tetragonal TiZrN2 [P4/mmm] by PBE → DOS within ~0.2 eV of EF 0.407 states/eV per atom, ⟨vF⟩ 7.448 10⁵ m/s
rhombohedral Hf3N2 [R3m], -0.8% (10-10) biaxial strain by PBEsol → DOS within ~0.2 eV of EF 0.577 states/eV per atom, elastic strain energy 2.305 meV per atom, mean in-plane normal stress in the tension-positive convention -3.556 GPa
orthorhombic Ta2ZrHfSi4 [Pmm2] by r2SCAN → DOS within ~0.2 eV of EF 0.363 states/eV per atom
cubic PbZnEr [F-43m], +3% (001) biaxial strain by LDA (remark: not the ground state) → DOS within ~0.2 eV of EF 5.462 states/eV per atom, ⟨vF⟩ 0.367 10⁵ m/s, spin polarization near EF -95.34 %, largest atomic spin magnetic moment 2.292 Bohr magnetons
rhombohedral CdCaLi4Ge2 [R-3m], +2% (0001) biaxial strain by PBE → DOS within ~0.2 eV of EF 0.244 states/eV per atom, elastic strain energy 3.117 meV per atom, mean in-plane normal stress in the tension-positive convention 1.435 GPa
trigonal TiS2 [P-3m1], (0001) biaxial strain, ε∥ = +3%, ε⊥ = 0 by PBEsol (remark: doubtful) → DOS within ~0.2 eV of EF 0.149 states/eV per atom
cubic MoWSr2O6 [Fm-3m] by LDA → DOS within ~0.2 eV of EF 0.378 states/eV per atom, largest atomic spin magnetic moment 0.397 Bohr magnetons
tetragonal Co4Fe [I4/mmm] by LAK → DOS within ~0.2 eV of EF 0.607 states/eV per atom, spin polarization near EF -62.38 %, largest atomic spin magnetic moment 2.830 Bohr magnetons
cubic AuLi2Ge [F-43m], uniaxial strain ε = +1.6% along [001] by RPBE → DOS within ~0.2 eV of EF 0.256 states/eV per atom, ⟨vF⟩ 9.690 10⁵ m/s
Ca2TiVO6 [P4/mmm], on the lattice of Sr2TiVO6 by SCAN → DOS within ~0.2 eV of EF 0.191 states/eV per atom, spin polarization near EF 99.75 %, largest atomic spin magnetic moment 0.974 Bohr magnetons
tetragonal Ru3NbTa2 [P4/mmm], [100]–[001] shear strain: +2.25% by r2SCAN+rVV10 → DOS within ~0.2 eV of EF 0.695 states/eV per atom
anatase VO2, lattice parameters set to TiO2 values by PBEsol → DOS within ~0.2 eV of EF 0.733 states/eV per atom, spin polarization near EF 99.96 %, largest atomic spin magnetic moment 1.283 Bohr magnetons
tetragonal NbSiC2 [P-4m2] by WC → DOS within ~0.2 eV of EF 0.644 states/eV per atom, ⟨vF⟩ 3.411 10⁵ m/s
HgCuSTe [P-4m2] by revPBE → DOS within ~0.2 eV of EF 0.554 states/eV per atom
monoclinic SnZrS2Se2 [P2/m], +3% (100) biaxial strain by optB88-vdW (remark: doubtful: the average over energy may be far from the value at the Fermi level itself, and can even change the other way) → DOS within ~0.2 eV of EF 0.213 states/eV per atom
tetragonal Sb2Te [P4/nmm] by PBEsol+D3(BJ) → DOS within ~0.2 eV of EF 0.507 states/eV per atom
tetragonal GaSb [P4/mmm], pressurized to 1.5 GPa by PBE → DOS within ~0.2 eV of EF 0.468 states/eV per atom
Zn2MnGe2 [Imm2] by RPBE → DOS within ~0.2 eV of EF 0.531 states/eV per atom, spin polarization near EF -33.75 %, largest atomic spin magnetic moment 3.885 Bohr magnetons
cubic InGd [Pm-3m], lattice parameters set to CaIn values by r2SCAN (remark: doubtful) → DOS within ~0.2 eV of EF 0.682 states/eV per atom, spin polarization near EF 25.99 %
tetragonal MoCaS2Cl [I-4m2], uniaxial strain ε = +1.5% along [100] by LDA → DOS within ~0.2 eV of EF 0.582 states/eV per atom, uniaxial stress σ (positive in tension) 1.066 GPa
Mn4Se3Te, sheet, +1.5% uniaxial strain along a shortest lattice vector, other dimensions held by WC → DOS within ~0.2 eV of EF 0.435 states/eV per atom, spin polarization near EF 35.77 %, largest atomic spin magnetic moment 1.596 Bohr magnetons
Si5C [P3m1] by PBE → DOS within ~0.2 eV of EF 0.079 states/eV per atom
NiAs-type CrSb [P63/mmc], at 5 GPa by r2SCAN → DOS within ~0.2 eV of EF 0.442 states/eV per atom, spin polarization near EF 71.81 %, largest atomic spin magnetic moment 3.162 Bohr magnetons; vs experiment: CrSb (P63/mmc) at ambient pressure: ordered moment 2.7 μB (for Cr, 298 K, neutron diffraction)
orthorhombic ZnB4Sn [Pmmm], pressurized to 8 GPa by optB88-vdW → DOS within ~0.2 eV of EF 0.218 states/eV per atom
trigonal Li2H [P-3m1] by PBEsol → DOS within ~0.2 eV of EF 0.179 states/eV per atom, ⟨vF⟩ 6.939 10⁵ m/s
cubic RuAlO3 [Pm-3m] by revPBE (remark: not the ground state; doubtful) → DOS within ~0.2 eV of EF 0.385 states/eV per atom, largest atomic spin magnetic moment 3.433 Bohr magnetons
trigonal Pt2Rh [P-3m1], +0.75% (0001) biaxial strain by r2SCAN → DOS within ~0.2 eV of EF 1.821 states/eV per atom, ⟨vF⟩ 3.633 10⁵ m/s
NiSb2Te4, nanosheet by PBEsol → DOS within ~0.2 eV of EF 0.763 states/eV per atom
monoclinic VTaS5 [Pm] by LDA → DOS within ~0.2 eV of EF 0.493 states/eV per atom
hexagonal CuLi2RbS2 [P-6m2] by PBEsol (remark: doubtful) → DOS within ~0.2 eV of EF 0.042 states/eV per atom
Ti2NbN3 [P-3m1], -0.5% biaxial strain in the (0001) plane by PBEsol → DOS within ~0.2 eV of EF 0.453 states/eV per atom
V2SSe3 [P3m1] by PBEsol → DOS within ~0.2 eV of EF 0.417 states/eV per atom, spin polarization near EF -31.85 %, largest atomic spin magnetic moment 0.873 Bohr magnetons